{"formula": "a 4-atom Ni cluster on monolayer 1T-PtSe2", "case": "lowest form found, unreacted with the surface", "xc": "HSE06+D3(BJ)//r2SCAN+rVV10", "remark": "the same calculation in r2SCAN+rVV10 missed its lab check; rests on an intact structure that is metastable against reacting with the surface; the program warned about an electronic state", "−E_form per atom of the adsorbed cluster, relative to isolated adatoms (positive = stable) [eV]": 0.60, "mean adsorption energy per atom relative to free atoms (positive = exothermic) [eV]": 2.23, "binding energy relative to separate adsorbed clusters of 2 and 2 atoms (positive if bound) [eV]": 1.35}
{"formula": "supported W_6 cluster on bare m-ZrO2(-111)", "case": "best structure from the search, no reaction with the substrate", "xc": "GGA-PBEsol", "remark": "the same calculation in r2SCAN+rVV10 missed its lab check; rests on an intact structure that is metastable against reacting with the surface", "−E_form per atom of the adsorbed cluster, relative to isolated adatoms (positive = stable) [eV]": 2.99, "single-atom removal energy, referenced to an isolated adatom on the surface [eV]": 3.75, "excess energy per atom relative to the bulk metal [eV]": 2.76, "mean adsorption energy per atom relative to free atoms (positive = exothermic) [eV]": 6.38, "binding energy relative to separate adsorbed clusters of 4 and 2 atoms (positive if bound) [eV]": 4.75, "binding energy relative to separate adsorbed clusters of 3 and 3 atoms (positive if bound) [eV]": 4.98}
{"formula": "3-atom Co cluster on Ge(100)-(2×1):H with one H on each dimer atom", "case": "energetically lowest form found, including reactive binding to the surface", "xc": "r2SCAN+rVV10", "remark": "this method missed its lab check; an atom lies within the surface; includes the cost of raising sunken adatoms to the surface; it reacts with the surface, and a lower structure may well be missing", "−E_form per atom of the adsorbed cluster, relative to isolated adatoms (positive = stable) [eV]": 0.75}
{"formula": "6-atom Sn cluster on Si(100)-(2×1):H with one H on each dimer atom", "case": "best structure from the search, no reaction with the substrate", "xc": "r2SCAN+rVV10", "remark": "this method missed its lab check; the intact adatom is only metastable", "−E_form per atom of the adsorbed cluster, relative to isolated adatoms (positive = stable) [eV]": 1.74}
{"formula": "Nb_3 on W(110)-(2×1)-O (0.5 ML, threefold hollow sites)", "case": "energetically lowest form found, including reactive binding to the surface", "xc": "r2SCAN+rVV10", "remark": "this method missed its lab check; it reacts with the surface, and a lower structure may well be missing", "−E_form per atom of the adsorbed cluster, relative to isolated adatoms (positive = stable) [eV]": 1.14, "excess energy per atom relative to the bulk metal [eV]": 0.06, "mean adsorption energy per atom relative to free atoms (positive = exothermic) [eV]": 6.70}
{"formula": "6-atom Nb cluster on the Al(111) surface", "case": "best structure from the search, no reaction with the substrate", "xc": "r2SCAN+rVV10", "remark": "this method missed its lab check; a larger cell may hold a lower, longer shape; rests on an intact structure that is metastable against reacting with the surface", "−E_form per atom of the adsorbed cluster, relative to isolated adatoms (positive = stable) [eV]": 1.59, "single-atom removal energy, referenced to an isolated adatom on the surface [eV]": 1.86, "excess energy per atom relative to the bulk metal [eV]": 1.52, "mean adsorption energy per atom relative to free atoms (positive = exothermic) [eV]": 5.24, "binding energy relative to separate adsorbed clusters of 4 and 2 atoms (positive if bound) [eV]": 1.63, "binding energy relative to separate adsorbed clusters of 3 and 3 atoms (positive if bound) [eV]": 1.09}
{"formula": "cluster of 4 Fe atoms on the bare AlN(10-10) surface", "case": "best structure from the search, no reaction with the substrate", "xc": "rev-vdW-DF2", "remark": "the same calculation in r2SCAN+rVV10 missed its lab check; the flat form isn't level", "−E_form per atom of the adsorbed cluster, relative to isolated adatoms (positive = stable) [eV]": 0.98, "single-atom removal energy, referenced to an isolated adatom on the surface [eV]": 1.44, "excess energy per atom relative to the bulk metal [eV]": 1.51, "mean adsorption energy per atom relative to free atoms (positive = exothermic) [eV]": 3.52, "binding energy relative to separate adsorbed clusters of 2 and 2 atoms (positive if bound) [eV]": 0.90}
{"formula": "cluster of 5 Re atoms on the bare MgO(100) surface", "case": "best structure from the search, no reaction with the substrate", "xc": "rev-vdW-DF2", "remark": "the same calculation in r2SCAN+rVV10 missed its lab check", "−E_form per atom of the adsorbed cluster, relative to isolated adatoms (positive = stable) [eV]": 3.60, "single-atom removal energy, referenced to an isolated adatom on the surface [eV]": 4.76, "excess energy per atom relative to the bulk metal [eV]": 3.53, "mean adsorption energy per atom relative to free atoms (positive = exothermic) [eV]": 4.55, "binding energy relative to separate adsorbed clusters of 3 and 2 atoms (positive if bound) [eV]": 5.86}
{"formula": "Mg_3 cluster on a 1T-SnS2 monolayer", "case": "energetically lowest form found, including reactive binding to the surface", "xc": "GGA-PBEsol", "remark": "the same calculation in r2SCAN+rVV10 missed its lab check; it reacts with the surface, and a lower structure may well be missing", "−E_form per atom of the adsorbed cluster, relative to isolated adatoms (positive = stable) [eV]": 0.60, "excess energy per atom relative to the bulk metal [eV]": -1.15, "mean adsorption energy per atom relative to free atoms (positive = exothermic) [eV]": 2.86}
{"formula": "Mn_2 cluster on a 1T-HfS2 monolayer", "case": "best structure from the search, no reaction with the substrate", "xc": "HSE06+D3(BJ)//r2SCAN+rVV10", "remark": "the same calculation in r2SCAN+rVV10 missed its lab check; the program warned about an electronic state", "−E_form per atom of the adsorbed cluster, relative to isolated adatoms (positive = stable) [eV]": -0.17, "single-atom removal energy, referenced to an isolated adatom on the surface [eV]": -0.34, "mean adsorption energy per atom relative to free atoms (positive = exothermic) [eV]": 1.78}
{"formula": "a 5-atom Co cluster on bare GaN(10-10)", "case": "lowest form found, unreacted with the surface", "xc": "rev-vdW-DF2", "remark": "the same calculation in r2SCAN+rVV10 missed its lab check; the intact adatom is only metastable; its magnetic state differs between methods", "−E_form per atom of the adsorbed cluster, relative to isolated adatoms (positive = stable) [eV]": 0.99, "single-atom removal energy, referenced to an isolated adatom on the surface [eV]": 1.46}
{"formula": "adsorbed indium cluster of 6 atoms on single-layer MoTe2", "case": "best structure from the search, no reaction with the substrate", "xc": "r2SCAN+rVV10", "remark": "this method missed its lab check", "−E_form per atom of the adsorbed cluster, relative to isolated adatoms (positive = stable) [eV]": 0.56, "single-atom removal energy, referenced to an isolated adatom on the surface [eV]": 0.89, "mean adsorption energy per atom relative to free atoms (positive = exothermic) [eV]": 1.87, "binding energy relative to separate adsorbed clusters of 4 and 2 atoms (positive if bound) [eV]": 1.25, "binding energy relative to separate adsorbed clusters of 3 and 3 atoms (positive if bound) [eV]": 1.85}
{"formula": "a 6-atom Sn cluster on Ag(111)", "case": "lowest form found, unreacted with the surface", "xc": "GGA-PBEsol", "remark": "the same calculation in r2SCAN+rVV10 missed its lab check", "−E_form per atom of the adsorbed cluster, relative to isolated adatoms (positive = stable) [eV]": 0.63, "single-atom removal energy, referenced to an isolated adatom on the surface [eV]": 0.71, "binding energy relative to separate adsorbed clusters of 4 and 2 atoms (positive if bound) [eV]": 0.75, "binding energy relative to separate adsorbed clusters of 3 and 3 atoms (positive if bound) [eV]": 0.69}
{"formula": "supported Nb_5 cluster on bare m-HfO2(-111)", "case": "best structure from the search, no reaction with the substrate", "xc": "r2SCAN+rVV10", "remark": "this method missed its lab check; rests on an intact structure that is metastable against reacting with the surface", "−E_form per atom of the adsorbed cluster, relative to isolated adatoms (positive = stable) [eV]": 2.06, "single-atom removal energy, referenced to an isolated adatom on the surface [eV]": 2.41}
{"formula": "a 3-atom Fe cluster on monolayer MoSe2", "case": "lowest form found, unreacted with the surface", "xc": "rev-vdW-DF2", "remark": "the same calculation in r2SCAN+rVV10 missed its lab check; rests on an intact structure that is metastable against reacting with the surface", "−E_form per atom of the adsorbed cluster, relative to isolated adatoms (positive = stable) [eV]": 0.68, "single-atom removal energy, referenced to an isolated adatom on the surface [eV]": 1.55, "excess energy per atom relative to the bulk metal [eV]": 2.50, "mean adsorption energy per atom relative to free atoms (positive = exothermic) [eV]": 2.53}
{"formula": "Mn4 cluster on defective freestanding 1L-MoS2, with 1 of every 16 top-face S atoms missing", "case": "best structure from the search, no reaction with the substrate", "xc": "HSE06+D3(BJ)//r2SCAN+rVV10", "remark": "the same calculation in r2SCAN+rVV10 missed its lab check; each separated part has a vacancy of its own; its magnetic state differs between methods; the flat form isn't level", "−E_form per atom of the adsorbed cluster, relative to isolated adatoms (positive = stable) [eV]": -1.42, "binding energy relative to separate adsorbed clusters of 2 and 2 atoms (positive if bound) [eV]": -1.87}